First-principles data

1. bcc W(001)/O/bcc W(001) junction with 3.3 O atoms per nm², stacking from bottom to top, close-packed rows parallel: PBEsol + Landauer transport (remark: the same calculation in r2SCAN missed its lab check on sharp joins of pure metals; an idealized interface) areal resistance 0.518 fΩ m², ⟨R⟩, average electron reflection probability 33.2 %, Landauer conductance per unit area 0.6405 ×10¹⁵ S/m²
2. monoclinic HfO2 in P21/c, N_{O}, threefold O site, charge +4, 1 unpaired electron(s), N relaxed off-site into an interstitial-plus-vacancy-like configuration: DFT-r2SCAN closest N···O contact distance among O atoms adjacent to N or to its site before relaxation 1.35 Å, N–O bond-stretching force constant (closest O atom among the neighbours of N and of its original site) 24.8 eV/Å², interatomic distance from N to its 2nd nearest O among the neighbours of N and of its original site 1.38 Å, N–O bond-stretching force constant k (2nd closest O among the neighbours of N and of its original site) 20.2 eV/Å², closest N···Hf contact distance among Hf atoms adjacent to N or to its site before relaxation 2.33 Å, N–Hf bond-stretching force constant (closest Hf atom among the neighbours of N and of its original site) 4.0 eV/Å²
3. normal Si-Si bond with added fluorine near the Si(001)/SiO2 interface in model 2, at a depth of 1.9 Å in the Si from interface 1: TASK (remark: one site in one model; shallow levels aren't counted; the passivant doesn't stay bonded at the defect; the defect moves or rebonds away from this site; its rebonding leaves an atom further out short of a bond) thermodynamically stable charge state with the Fermi level at the Si valence band maximum 1 e, stable defect charge at the n-type limit of the Si gap (E_F = E_CBM) -1 e
4. Mo(110) + 0.5 ML O (3-fold hollow, 2×1), one impact of a neutral 25 eV Xe atom, normal incidence, aimed 0.1 Å from the highest Mo atom, on a line passing 1.77 Å from O 1.1 Å above the top and 1.78 Å from O 1.1 Å above the top, slab at 0 K, depth measured below the host's highest atom, negative above it: r²SCAN molecular dynamics (remark: one trajectory, not a mean) projectile d_NN (t = 1.3 fs) 3.90 Å, projectile d_NN (t = 11.6 fs) 3.36 Å, projectile d_NN (t = 22.3 fs) 2.84 Å, projectile d_NN (t = 33.3 fs) 2.45 Å, projectile d_NN (t = 45.2 fs) 2.07 Å, projectile d_NN (t = 51 fs) 1.93 Å
5. SiH2I2(ads) on Ti5Si3(0001) with Si/Ti termination: RPBE//rev-vdW-DF2 (remark: the same calculation in rev-vdW-DF2 missed its lab check; the program warned about an electronic state; an adsorbate has partly split; some starts fell apart, so it may be short-lived) adsorption energy, with more negative values meaning stronger binding -1.86 eV, formation energy relative to HI(g), SiH4(g) and H2(g) -3.08 eV
6. MgCl2(10-14), ligand transfer Cl* + SiI(CH3)3 → I* + SiCl(CH3)3, which hands I to a top Mg atom (originally bonded to 5 Cl), A = 1.56 nm² per surface cell: rev-vdW-DF2//r²SCAN+rVV10 (remark: r2SCAN+rVV10 missed its lab check on barriers; includes a rearrangement after desorption) highest overall barrier between any state and a later state, with the desorption step counted 1.13 eV
7. amorphous SiO2 with a surface OH density of 4.1 nm⁻², band of the bend of OH bonded to Si (mixed with the Si-O stretch of OH bonded to Si; 2 modes per cell) at the reacting site before the step O-H* + O-HfI3* → (O)2HfI2* + HI (earlier: HfI4 binds at O-H and loses I as HI), A_cell = 1.5 nm²: r²SCAN+rVV10 (remark: such values missed their lab check in r2SCAN+rVV10; one small patch, and a learned potential made the glass) ν̃_harm of the band's lowest-wavenumber component 903 cm-1, upper end of the band's harmonic frequency range 927 cm-1, harmonic wavenumber ν̃ probed by a surface-normal electric field 924 cm-1, ω_harm (E ∥ surface) 909 cm-1
8. MFM capacitor at V = 0 (film: Pca21 HfO2 (001), both electrodes: TiN (111) with Ti termination), 8 cation planes thick, rock-salt TiN strained to fit the film, abrupt single-domain model, polarization counted from cubic fluorite, with 1/2 O removed and 1/2 F added for each outermost cation at its top interface, polarized toward the top interface: RPBE on r²SCAN+rVV10 geometries (remark: not checked against measurements; includes any change in the interface's reconstruction) energy change from the stoichiometric interface (relative to O2 and F2 at 0 K, uncorrected) 0.55 eV per O replaced